Simulation summary

When lithium strontium aluminum nitride (LiSrAl<sub>3</sub>N<sub>4</sub>) [P-1] (based on the r2SCAN crystal structure) is calculated with r²SCANh, the theoretical band gap is 4.13 eV. Experiment gives it an optical gap of 4.7 eV.